## AuSiP (space group R3m, #160)
HSE06 with spin–orbit coupling results
intrinsic thermopower at 900 K with a scattering rate proportional to the density of states: -716 uV/K

## La$_3$Cu$_3$Sb$_4$ (space group I-43d, #220)
r2SCAN with spin–orbit coupling results
remark: The undoped crystal's own electrons and holes change the coefficient by 10 μV/K or more up to 10¹⁹ per cm³ at 600 K and up to 10²⁰ at 900 K, and the second set's often at heavier doping and lower temperature too. Those values, of which some even have their sign reversed, hang on the gap, and on giving electrons and holes the same relaxation time. r2SCAN usually makes a gap too narrow. HSE06 gives these bands a gap of 0.40 eV
intrinsic thermopower at room temperature with a scattering rate proportional to the density of states: -525 uV/K
intrinsic thermopower at 600 K with a scattering rate proportional to the density of states: -283 uV/K
intrinsic thermopower at 900 K with a scattering rate proportional to the density of states: -196 uV/K

## Cu$_2$In$_2$Te$_3$S (space group C2, #5)
r2SCAN with spin–orbit coupling results
remark: The undoped crystal's own electrons and holes change the coefficient by 10 μV/K or more up to 10¹⁸ per cm³ at 600 K and up to 10¹⁹ at 900 K, and the second set's often at heavier doping and lower temperature too. Those values, of which some even have their sign reversed, hang on the gap, and on giving electrons and holes the same relaxation time. r2SCAN usually makes a gap too narrow. HSE06 gives these bands a gap of 0.85 eV
intrinsic thermopower at room temperature with a scattering rate proportional to the density of states: -566 uV/K
intrinsic thermopower at 600 K with a scattering rate proportional to the density of states: -272 uV/K
intrinsic thermopower at 900 K with a scattering rate proportional to the density of states: -179 uV/K

## BaSe2S (space group P-421m)
r2SCAN with spin–orbit coupling results
remark: The undoped crystal's own electrons and holes change the coefficient by 10 μV/K or more up to 10¹⁸ per cm³ at 900 K, and the second set's often at heavier doping and lower temperature too. Those values hang on the gap, and on giving electrons and holes the same relaxation time. r2SCAN usually makes a gap too narrow. HSE06 gives these bands a gap of 1.86 eV
intrinsic thermopower at 600 K with a scattering rate proportional to the density of states: -994 uV/K
intrinsic thermopower at 900 K with a scattering rate proportional to the density of states: -685 uV/K

## Sr$_2$CaAl$_2$As$_4$ (space group C2/m, #12)
r2SCAN with spin–orbit coupling results
remark: The undoped crystal's own electrons and holes change the coefficient by 10 μV/K or more up to 10¹⁸ per cm³ at 600 K and up to 10¹⁹ at 900 K, and the second set's often at heavier doping and lower temperature too. Those values, of which some even have their sign reversed, hang on the gap, and on giving electrons and holes the same relaxation time. r2SCAN usually makes a gap too narrow. HSE06 gives these bands a gap of 0.78 eV
intrinsic thermopower at room temperature with a scattering rate proportional to the density of states: -754 uV/K
intrinsic thermopower at 600 K with a scattering rate proportional to the density of states: -410 uV/K
intrinsic thermopower at 900 K with a scattering rate proportional to the density of states: -291 uV/K

## Ag$_3$Hg$_2$In$_3$Te$_8$ (space group P-4, #81)
r2SCAN with spin–orbit coupling results
remark: The undoped crystal's own electrons and holes change the coefficient by 10 μV/K or more up to 10¹⁸ per cm³ at 300 K, up to 10¹⁹ at 600 K and up to 10¹⁹ at 900 K, and the second set's often at heavier doping and lower temperature too. Those values, of which some even have their sign reversed, hang on the gap, and on giving electrons and holes the same relaxation time. r2SCAN usually makes a gap too narrow. HSE06 gives these bands a gap of 0.48 eV
intrinsic thermopower at room temperature with a scattering rate proportional to the density of states: -143 uV/K
intrinsic thermopower at 600 K with a scattering rate proportional to the density of states: -72 uV/K
intrinsic thermopower at 900 K with a scattering rate proportional to the density of states: -55 uV/K

## ZnVAsO$_6$ (space group P-31c, #163)
r2SCAN with spin–orbit coupling results
intrinsic thermopower at 900 K with a scattering rate proportional to the density of states: -789 uV/K

## AgAuF$_6$ (space group R-3, #148)
HSE06 with spin–orbit coupling results
intrinsic thermopower at 900 K with a scattering rate proportional to the density of states: -25 uV/K

## Zr$_2$Ni$_2$GaBi (space group I-42d, #122)
HSE06 with spin–orbit coupling results
intrinsic thermopower at room temperature with a scattering rate proportional to the density of states: -884 uV/K
intrinsic thermopower at 600 K with a scattering rate proportional to the density of states: -440 uV/K
intrinsic thermopower at 900 K with a scattering rate proportional to the density of states: -318 uV/K

## LaCuMg2S4 (space group Cmcm)
r2SCAN with spin–orbit coupling results
intrinsic thermopower at 900 K with a scattering rate proportional to the density of states: -756 uV/K

## Y$_2$MgTe$_4$ (space group C2/m, #12)
r2SCAN with spin–orbit coupling results
remark: The undoped crystal's own electrons and holes change the coefficient by 10 μV/K or more up to 10¹⁸ per cm³ at 900 K, and the second set's often at heavier doping and lower temperature too. Those values hang on the gap, and on giving electrons and holes the same relaxation time. r2SCAN usually makes a gap too narrow. HSE06 gives these bands a gap of 1.25 eV
intrinsic thermopower at 600 K with a scattering rate proportional to the density of states: 587 uV/K
intrinsic thermopower at 900 K with a scattering rate proportional to the density of states: 377 uV/K

## Sr$_3$Si$_2$As$_4$ (space group C2/c, #15)
HSE06 with spin–orbit coupling results
intrinsic thermopower at 900 K with a scattering rate proportional to the density of states: -646 uV/K